DFT results

| compound | case | theory | remark | reaction threshold energy from thermochemistry at 0 K [eV] |
|---|---|---|---|---|
| dissociation of an isolated LaBr₃ molecule into LaBr₂ and Br⁻ upon capture of a free electron | - | CCSD(T)//ωB97X-D3(BJ) | not checked against measurements | 1.39 |
| gas-phase electron-impact dissociative ionization Ir(OAc)₂ + e⁻ → OAc⁺ (rearranged) + Ir(OAc) + 2e⁻ | - | ωB97M-V//ωB97X-D3(BJ) | not checked against measurements; a ground state's spin is unsure | 12.72 |
| gas-phase dissociative electron attachment e⁻ + SnH2Me2 → SnH2Me⁻ + CH3 | - | PBE0-D3(BJ)//ωB97X-D3(BJ) | not checked against measurements | 1.21 |
| loss of neutral NH₂ on electron ionization of gas-phase Ir(NH₂) to leave Ir⁺ and 2 free electrons | - | PBE0-D3(BJ)//ωB97X-D3(BJ) | not checked against measurements; a ground state's spin is unsure | 11.89 |
| gas-phase dissociative electron attachment e⁻ + SiMeF → SiMe⁻ + F | - | ωB97M-V//ωB97X-D3(BJ) | not checked against measurements | 5.68 |
| gas-phase electron-impact dissociative ionization e + NbOBr₃ → NbBr₃⁺ + O + 2e | - | B2GP-PLYP-D3(BJ)//ωB97X-D3(BJ) | not checked against measurements | 15.37 |
| gas-phase dissociative electron attachment e⁻ + AlH(NMe2)2 → Al(NMe2)2⁻ + H | - | B2GP-PLYP-D3(BJ)//ωB97X-D3(BJ) | not checked against measurements | 2.56 |
| gas-phase DEA reaction MoF₂Cl + e⁻ → MoF₂⁻ + Cl | - | CCSD(T)//ωB97X-D3(BJ) | not checked against measurements; a ground state's spin is unsure | 2.69 |
| gas-phase dissociative ionization e⁻ + ZnMe(nBu) → Zn(nBu) + CH3⁺ + 2 e⁻ | - | B2GP-PLYP-D3(BJ)//ωB97X-D3(BJ) | not checked against measurements | 12.81 |
| gas-phase ion-pair formation e⁻ + HfF(NMe2) → HfF⁺ + NMe2⁻ + e⁻ | - | PBE0-D3(BJ)//ωB97X-D3(BJ) | not checked against measurements | 10.54 |
| gas-phase dissociative ionization e⁻ + SnMe3(acac) → SnMe2(acac)⁺ + CH3 + 2 e⁻ | acac: acetylacetonato | PBE0-D3(BJ)//ωB97X-D3(BJ) | not checked against measurements | 7.61 |
| dissociation of an isolated CoF₂ molecule into CoF and F⁻ upon capture of a free electron | - | B2GP-PLYP-D3(BJ)//ωB97X-D3(BJ) | not checked against measurements; a ground state's spin is unsure | 2.16 |
| PS(g) + e⁻ → P(g) + S⁻(g) | - | ωB97M-V//ωB97X-D3(BJ) | not checked against measurements | 2.48 |
| gas-phase dissociative ionization e⁻ + SeH(iPr) → SeH⁺ + iPr + 2 e⁻ | - | CCSD(T)//ωB97X-D3(BJ) | not checked against measurements | 12.34 |
| reaction GaCl(NH₃)(g) + e⁻ → GaCl⁻(g) + NH₃⁺(g) + e⁻ | - | PBE0-D3(BJ)//ωB97X-D3(BJ) | not checked against measurements | 10.16 |
| gas-phase dissociative ionization e⁻ + tBuOH → (CH3)2COH + CH3⁺ + 2 e⁻ | parent molecule: tert-butanol | ωB97M-V//ωB97X-D3(BJ) | - | 13.35 |
| gas-phase dissociative ionization e⁻ + SiMeF2 → SiF2⁺ + CH3 + 2 e⁻ | - | B2GP-PLYP-D3(BJ)//ωB97X-D3(BJ) | not checked against measurements | 12.43 |
| the gas-phase dissociative electron attachment e⁻ + MoO(OH) → MoO⁻ + OH | - | ωB97M-V//ωB97X-D3(BJ) | not checked against measurements; a ground state's spin is unsure | 3.77 |
| gas-phase electron-impact dissociative ionization e + AsOBr₃ → AsBr₃⁺ + O + 2e | - | r2SCAN-D4//ωB97X-D3(BJ) | not checked against measurements | 12.71 |
| gas-phase dissociative electron attachment e⁻ + GeH2MeCl → GeHMeCl⁻ + H | - | B2GP-PLYP-D3(BJ)//ωB97X-D3(BJ) | not checked against measurements | 1.39 |
| gas-phase dissociative electron attachment e⁻ + chd → C6H7⁻ (SMILES [CH]1C=CC=CC1) + H | parent molecule: 1,3-cyclohexadiene | ωB97M-V//ωB97X-D3(BJ) | not checked against measurements | 2.68 |
| gas-phase ion-pair formation e⁻ + Mo(C4H6) → Mo⁻ + 1,3-C4H6⁺ + e⁻ | ligand: butadiene | r2SCAN-D4//ωB97X-D3(BJ) | not checked against measurements; a ground state's spin is unsure | 9.40 |
| the gas-phase dissociative ionization e⁻ + Ni(acac)2 → Ni(acac) + acac⁺ (rearranged) + 2 e⁻ | acac: acetylacetonato | ωB97M-V//ωB97X-D3(BJ) | not checked against measurements; a ground state's spin is unsure; spin-contaminated | 12.02 |
| gas-phase ion-pair formation e⁻ + Hf(NEtMe) → Hf⁺ + NEtMe⁻ + e⁻ | - | B2GP-PLYP-D3(BJ)//ωB97X-D3(BJ) | not checked against measurements; an atom's spin-orbit lowering may be too small | 9.93 |